First-principles data

At the r2SCAN with semicore states level, a Ga atom (bonded to 5 O at 1.92 to 2.03 Å) in amorphous In-Ga-O with In:Ga = 1:5 (sample 6, generated by quenching, no defect introduced) (remark: such values missed their lab check; a learned potential made the glass; the sign means little, as η is near 1) shows a quadrupole interaction constant C_Q of the ⁷¹Ga nucleus of 18.3 MHz. According to PBEsol ΔSCF on r2SCAN+rVV10 geometries, a C atom (in CHO2, which has no bond to the surface; bonded to H and 2 O) of reacted HCOOH (split into CHO2 (with no bond to the surface) and H (on N)) on GaN(0001) with its top Ga layer fully capped by NH2 and NH3 in a 3:1 ratio (surface coverage 0.95 nm⁻²) (remark: not checked against measurements; the slab has an unscreened polarization field; other products may be lower; less sure, as electrons probably drifted into a level that the hole pulls down) has a C 1s binding energy shift vs. gaseous HCOOH (reference C bonded to H and 2 O) of -4.05 eV. According to r2SCAN on r2SCAN+rVV10 geometries, a Si atom (in C4H13N2Si; bonded to H and 2 N, and to N of the surface) of the adsorbed product of the step N-H* + SiH(NMe2)3 → N-SiH(NMe2)2* + HNMe2 on NH/TiN(111) (1 ML, bulk-continuation N sites) (surface coverage 1.08 nm⁻²) (remark: an idealized termination; the product may have lower forms) has a Bader atomic charge q(Si) in the electronic ground state of 2.97 e. According to DFT-PBEsol, the tetragonal phase of ZrO2 (space group P42/nmc) with N and H substituted on 1.56% and 1.56% of the anion sites, respectively (relaxed lattice, Zr32O62NH simulation cell) (remark: the same calculation in r2SCAN+rVV10 missed its lab check) has a total energy relative to the ferroelectric orthorhombic phase (Pca21) of 24.4 meV per formula unit. At the rev-vdW-DF2 with HSE06 band edges level, barium on the titanium site (Ba(Ti)) in cubic SrTiO3 (atoms exchanged with reservoirs of the pure elements) (remark: not converged with the cell's size; not checked against measurements) shows a defect formation energy E^f for a mid-gap Fermi level of 8.51 eV and a preferred defect charge q with the electron chemical potential at mid-gap of -2 e. At the DFT-r2SCAN level, a Ga atom (bonded to 4 O; 2.41 Å from the defect) at interstitial H (charge -1; as a hydroxyl; nearest metals Ga at 2.4 Å, Ga at 2.8 Å, Zn at 2.8 Å, In at 2.9 Å and In at 3.1 Å) in In-Ga-Zn oxide (amorphous, 2:3:1 metal atomic ratio) (remark: not checked against measurements; a learned potential made the glass; it may ionize in a larger cell; metals trap two of the electrons, and in HSE06 such forms are almost never as stable as charge +1; includes a lasting rearrangement of the glass; without the cell's charged background, about 0.2 eV higher per unit of positive charge; with the core hole its sign may differ) shows a Ga 1s binding energy shift in the initial-state approximation, relative to the Ga mean in the pristine film of 0.38 eV and a Ga 1s binding energy shift without final-state effects, relative to the same atom in the absence of the defect of 0.24 eV. At the DFT-r2SCAN level, polar orthorhombic HfO2 (space group Pca2_1) with 12.5% of the cations replaced by La and 6.25% of the anions replaced by F (zero external stress, one Hf28La4O60F4 SQS supercell, one domain, index 1 for the long axis and 3 for the polar axis, pointing along P relative to fluorite) (remark: not checked against measurements) shows a piezoelectric tensor component e33 of -1.04 C/m², a piezoelectric tensor component e31 of -1.83 C/m², a piezoelectric tensor component e32 of -1.16 C/m², a piezoelectric tensor component e15 of -0.27 C/m² and a piezoelectric tensor component e24 of 0.54 C/m². According to r2SCAN+rVV10 + harmonic transition-state theory on rescaled r2SCAN geometries and vibrations, O(i) migration in Ta5N6 [#193] (parallel to [001], where diffusion is fastest, H2O and H2 partial pressures of 1 bar each, dilute-solution approximation, ignoring compound formation) (remark: not checked against measurements; the real crystal is probably full of vacancies, unlike this ideal one; a lower path may have been missed) has a log10 P (permeability in atoms/m/s, T = 100 °C) of -46.0, a log10 P (permeability in atoms/m/s, T = 400 °C) of -16.4 and a log10 P (permeability in atoms/m/s, T = 800 °C) of -2.5. According to HSE06 on r2SCAN+rVV10 geometries, Ho-doped polar orthorhombic Hf0.5Zr0.5O2 (Pca2₁) with Ho on 12.5% of cation sites and charge-compensating vacancies on 3.12% of O sites (zero external stress, single Hf14Zr14Ho4O62 SQS cell, lowest-lying free (unconstrained) switching path found, 32-f.u. cell) (remark: 4f levels left out) has a calculated VBM–CBM gap (at the transition state) of 4.97 eV. At the r2SCAN with semicore states level, an O atom (bonded to 3 In at 2.03 to 2.10 Å) in amorphous In-Zn-O with In:Zn = 5:1 (sample 3, generated by quenching, no defect introduced) (remark: such values missed their lab check; a learned potential made the glass) shows a ¹⁷O NMR quadrupolar coupling parameter C_Q of 4.56 MHz. At the r2SCAN+rVV10 level, Eu-doped polar orthorhombic ZrO2 (Pca2₁) with Eu on 6.25% of cation sites and charge-compensating vacancies on 1.56% of O sites (zero stress, single Zr30Eu2O63 SQS, homogeneous polarization switching via the tetragonal phase) (remark: not checked against measurements) shows a barrier height for polarization switching of 28.3 meV per formula unit, a relative energy of the reversed state (initial state = 0, dopants not redistributed) of 17.4 meV per formula unit and a half of the polarisation reversal 2P_s along the c-axis of 47.3 μC/cm2. According to harmonic transition-state theory on RPBE//rev-vdW-DF2, the reaction Rh(acac)(cod)* + O* → Rh(CH3C(O)CHC(CH2)O)(cod)* + OH* on Rh(100) (acac: acetylacetonate, cod: 1,5-cyclooctadiene) (remark: a bond is so stretched that an adsorbate may be little more than its pieces) has a log10 of the reverse rate constant in s⁻¹ at 300 °C, per site at unit coverages of -0.3.